Simulation summary

Tl2PbMo2O8 (space group R-3m); DFT-HSE06; theoretical smallest valence-to-conduction band separation at the same k-point 4.30 eV
BaGe2B2O8 (space group P-3c1); DFT-PBEsol; theoretical smallest valence-to-conduction band separation at the same k-point 4.47 eV
KCuSe (space group P63/mmc); DFT-HSE06; theoretical smallest valence-to-conduction band separation at the same k-point 1.30 eV; D_calc 4.08 g/cc; formation energy ΔEcp relative to the most competing phases -24 meV/atom
Cs2PoSe3 (space group Cm); DFT-HSE06; theoretical smallest valence-to-conduction band separation at the same k-point 2.41 eV
cubic perovskite RbMgF3 (space group Pm-3m); DFT-HSE06; theoretical smallest valence-to-conduction band separation at the same k-point 9.86 eV
Ga2OSe2 (space group P-3m1); DFT-HSE06; theoretical smallest valence-to-conduction band separation at the same k-point 3.00 eV
Se2S (space group P3m1); DFT-HSE06; theoretical smallest valence-to-conduction band separation at the same k-point 0.99 eV
BeHCO (space group P-3m1); DFT-HSE06; theoretical smallest valence-to-conduction band separation at the same k-point 5.32 eV
LuAsO4 (space group I41/a); DFT-HSE06; theoretical smallest valence-to-conduction band separation at the same k-point 5.87 eV
Li4CdAs2 (space group Pmm2); DFT-HSE06; theoretical smallest valence-to-conduction band separation at the same k-point 1.44 eV
KBi (space group P21/c); DFT-HSE06; theoretical smallest valence-to-conduction band separation at the same k-point 0.88 eV
Ti2N2IBr (space group P21/m); DFT-HSE06; theoretical smallest valence-to-conduction band separation at the same k-point 0.51 eV
MgPH (space group Ama2); DFT-HSE06; theoretical smallest valence-to-conduction band separation at the same k-point 3.13 eV
Li2ZnGeO4 (space group Pmn21); r2SCAN+rVV10; theoretical smallest valence-to-conduction band separation at the same k-point 3.80 eV
RbNbO3 (space group P4mm); DFT-HSE06; theoretical smallest valence-to-conduction band separation at the same k-point 4.07 eV
Cs2Zr3O7 (space group P-1); DFT-HSE06; theoretical smallest valence-to-conduction band separation at the same k-point 5.67 eV